transition-state theory on optB88-vdW//r2SCAN+rVV10 gives the reaction SiH3(NiPr2) → SiH2(NiPr2)* + H* (SiH3(NiPr2) = (diisopropylamino)silane) at a full inhibitor layer of (dimethylamino)trimethylsilane (bound by SiMe3(NMe2) → SiC5H14N* + ½ H2; 2.0 per nm²) on bare Mo(110) (1.54 nm² cell, gas at 10 Pa) (remark: not checked against measurements; an upper limit; its electronic state is in doubt; other bonds change too; the inhibitors move aside, over an unknown barrier; with estimated vibrations) a log10 of the net rate per site in s⁻¹ at 150 °C, ignoring competing reactions of 4.3, a log10 of the net rate per site in s⁻¹ at 250 °C, ignoring competing reactions of 4.3 and a log10 of the net rate per site in s⁻¹ at 350 °C, ignoring competing reactions of 4.3.

transition-state theory on ωB97M-V//r2SCAN+rVV10 predicts that the reaction O-[C3H9Si]* + WF6 → O-WF5* + [C3H9Si]F at a full inhibitor layer of (dimethylamino)trimethylsilane (bound by SiMe3(NMe2) + H* → SiC3H9* + C2H7N; 2.8 per nm²), less one molecule per cell, on amorphous SiO2 with 4.1 OH/nm² (1.45 nm² surface unit cell, gas-phase pressure of 10 Pa) (remark: not checked against measurements; one patch of a glass that a learned potential made; the slab has a lower form; with estimated vibrations) has a log10 of the net rate per site in s⁻¹ at 250 °C, ignoring competing reactions of -13.4, a log10 of the net rate per site in s⁻¹ at 400 °C, ignoring competing reactions of -10.5 and a log10 of the net rate per site in s⁻¹ at 550 °C, ignoring competing reactions of -8.6.

transition-state theory on r2SCAN+rVV10 gives the reaction Mo(C6H6)2 → Mo(C6H6)* + C6H6 at a full inhibitor layer of acetylacetone (enol) (bound by Hacac + OH* → C5H7O2* + H2O; 3.6 per nm²), less one molecule per cell, on amorphous Al2O3 with 7.2 OH per nm² (1.11 nm² cell, gas at 10 Pa) (remark: not checked against measurements; a lower path may exist; a structure isn't fully relaxed; from a constrained structure, not a true saddle; one patch of a glass that a learned potential made; the constraint may raise the top; the slab has a lower form; the true top may be higher; with estimated vibrations) a log10 of the net rate per site in s⁻¹ at 150 °C, ignoring competing reactions of -21.4, a log10 of the net rate per site in s⁻¹ at 250 °C, ignoring competing reactions of -17.0 and a log10 of the net rate per site in s⁻¹ at 350 °C, ignoring competing reactions of -14.1.

transition-state theory on r2SCAN+rVV10 gives the reaction C2H5O* + H2 → EtOH + H* at a full inhibitor layer of ethanol (bound by EtOH + OH* → C2H5O* + H2O; 5.9 per nm²) on amorphous HfO2 with 6.7 OH/nm² (1.19 nm² surface unit cell, gas-phase pressure of 10 Pa) (remark: this method missed its lab check on layers' densities and losses; one patch of a glass that a learned potential made; the reference surface relaxed to a lower form) a log10 of the net rate per site in s⁻¹ at 150 °C, ignoring competing reactions of -12.8, a log10 of the net rate per site in s⁻¹ at 250 °C, ignoring competing reactions of -9.0, a log10 of the net rate per site in s⁻¹ at 350 °C, ignoring competing reactions of -6.6 and a log10 of the net rate per site in s⁻¹ at 450 °C, ignoring competing reactions of -5.0.